{"compound": "unsupported 8-cation-layer HfO₂ (011) slab cleaved from the monoclinic P21/c phase", "system": "with 1 × (O replaced by NH) on each face per 37 Å² cell", "method": "r2SCAN+rVV10", "remark": "not checked against measurements", "effective coordination number in cation layer 1 from the surface, averaged over both faces": 5.3, "effective coordination number in cation layer 2 from the surface, averaged over both faces": 6.2, "effective coordination number in cation layer 3 from the surface, averaged over both faces": 6.8, "effective coordination number in cation layer 4 from the surface, averaged over both faces": 6.8}
{"compound": "atomic Cl adsorbed on Si-terminated C54-TiSi2(111) precovered with 18.4 Si per nm²", "system": "1.36 nm² cell", "method": "rev-vdW-DF2", "remark": "the surface itself rearranges; the layer rearranges into a lower form than its reference; an adsorbed state may be short-lived; the layer is metastable", "adsorbate net charge from Bader charge analysis [e]": -0.74, "change in work function due to adsorption [eV]": 0.28, "highest-frequency harmonic mode of the adsorbate [cm⁻¹]": 324}
{"compound": "NiSi", "space_group": "Pnma", "system": "Zr on Ni's site", "method": "LAK + defect scattering theory", "remark": "not checked against measurements", "Tr(Δρ_0)/(3c) (c → 0) [μΩ cm per at.%]": 45.3}
{"compound": "single Pd adatom on monolayer MoS₂", "method": "r2SCAN+rVV10", "nearest-neighbour distance to S at the preferred adsorption site [angstrom]": 2.32, "perpendicular height over the clean surface's highest atom, in the most favorable site [angstrom]": 1.31, "Bader charge at the most stable site [e]": 0.22, "adatom local spin magnetic moment, magnitude, by Hirshfeld analysis at the energetically most favourable site [μB]": 0.00}
{"compound": "gas-phase dissociative ionization e⁻ + Si(NMe2)2 → Si(NMe2)⁺ + NMe2 + 2 e⁻", "method": "ωB97M-V//ωB97X-D3(BJ)", "remark": "not checked against measurements", "minimum energy thermochemically required for the reaction at 0 K [eV]": 9.83}
{"compound": "amorphous In-Ga-Zn oxide (In:Ga:Zn = 2:1:3)", "method": "r2SCAN", "remark": "a learned potential made the glass", "mean CN(O)": 3.71}
{"compound": "gaseous NbF4(NHMe)", "system": "name: tetrafluoro(methylamido)niobium", "method": "ωB97X-D3(BJ)", "zero-point vibrational energy [eV]": 1.738}
{"compound": "amorphous Si₃N₄ film surface with NH₂ and NH site densities of 4.3 and 4.3 nm⁻², respectively", "system": "reaction Ru(tmm)(CO)3 → Ru(tmm)(CO)2* + CO (Ru(tmm)(CO)3 = tricarbonyl(trimethylenemethane)ruthenium) at a full inhibitor layer of benzenethiol (bound by PhSH + NH2* → C6H5S* + NH3; 3.4 per nm²), less one molecule per cell,, 1.16 nm² cell, gas at 10 Pa", "method": "transition-state theory on rev-vdW-DF2//r2SCAN+rVV10", "remark": "not checked against measurements; an unconfirmed saddle; its edge-sharing tetrahedra may be unusually reactive; one patch of a glass that a learned potential made; the slab has a lower form; with estimated vibrations", "log10[k(250 °C)/s⁻¹] for the adsorbed precursor state reacting": -7.1}
{"compound": "thermal ALD of Al₃Ti on Al-terminated Al₃Ti(110) using Ti(CH₃)Cl₃, AlI₃ and H₂ in sequence", "system": "doses: 10 Pa for 2 s then 100 Pa for 10 s then 100 Pa for 10 s, with 5 s purges", "method": "a mean-field microkinetic model on optB88-vdW//rev-vdW-DF2 (worse than guessing on published processes)", "remark": "this model missed its lab check; the model has no sink for the precursor's carbon, so any that stays limits growth; saturation is unsure, as dense layers rebuild the surface; no growth of Al3Ti, with solid TiC favoured; that may be false, as this functional puts deposition too far uphill", "net Al loading per cycle at T = 200 °C [atoms/nm²]": 0.00, "net Ti loading per cycle at T = 200 °C [atoms/nm²]": 0.00}
{"compound": "the (3 3 10)[1-10] symmetric tilt grain boundary in C11b MoSi2", "method": "PBEsol", "remark": "not checked against measurements", "work of separation into two free surfaces [J/m2]": 3.68}
{"compound": "an isolated pair of neutral Mg and La atoms", "system": "lowest electronic state found, head-on collision, by centre-of-mass energy", "method": "scalar-relativistic Hartree-Fock", "remark": "not checked against measurements", "turning-point distance for a collision energy of 1 eV [angstrom]": 2.567, "turning-point distance for a collision energy of 3 eV [angstrom]": 2.231, "turning-point distance for a collision energy of 10 eV [angstrom]": 1.801, "turning-point distance for a collision energy of 30 eV [angstrom]": 1.451, "turning-point distance for a collision energy of 100 eV [angstrom]": 1.069, "turning-point distance for a collision energy of 300 eV [angstrom]": 0.785}
{"compound": "an isolated pair of neutral He and Lu atoms", "system": "lowest electronic state found, relative to the separate atoms", "method": "scalar-relativistic r2SCAN", "remark": "not checked against measurements", "interaction energy ΔE_int at 0.35 Å [eV]": 649.1, "interaction energy ΔE_int at 0.4 Å [eV]": 458.0, "interaction energy ΔE_int at 0.45 Å [eV]": 330.4, "interaction energy ΔE_int at 0.5 Å [eV]": 242.4, "interaction energy ΔE_int at 0.6 Å [eV]": 136.6, "interaction energy ΔE_int at 0.7 Å [eV]": 81.94}